Task: estimate the r2SCAN meta-GGA result for Y2ScCu4Ge2Si2 in Immm.
Answer: stiffness coefficient c11 229 GPa, stiffness coefficient c12 75.6 GPa, stiffness coefficient c13 55.0 GPa, stiffness coefficient c22 202 GPa, stiffness coefficient c23 58.1 GPa and stiffness coefficient c33 220 GPa

Q: What does r2SCAN meta-GGA give for Ca3Pt2Si4 in C2/m?
A: The stiffness coefficient c44 is 48.7 GPa, the stiffness coefficient c55 is 70.5 GPa, the stiffness coefficient c66 is 45.8 GPa, the stiffness coefficient c15 is -19.6 GPa, the stiffness coefficient c25 is -26.8 GPa and the stiffness coefficient c35 is -38.3 GPa.

Task: estimate the r2SCAN meta-GGA result for Mn2TiTe4 in C2/m.
Answer: stiffness coefficient c44 20.2 GPa, stiffness coefficient c55 24.7 GPa, stiffness coefficient c66 29.4 GPa, stiffness coefficient c15 -1.4 GPa, stiffness coefficient c25 2.0 GPa and stiffness coefficient c35 4.3 GPa

Task: estimate the r2SCAN meta-GGA result for Sr2InGe in Amm2.
Answer: stiffness coefficient c44 22.4 GPa, stiffness coefficient c55 27.2 GPa and stiffness coefficient c66 35.0 GPa